When intermetallic TiNb4 (space group C2/m) (+1.6% uniaxial strain along [100], other dimensions held) is calculated with vdW-DF-cx, the mean density of states in a window of roughly ±0.2 eV centred on E_F is 1.461 states/eV per atom.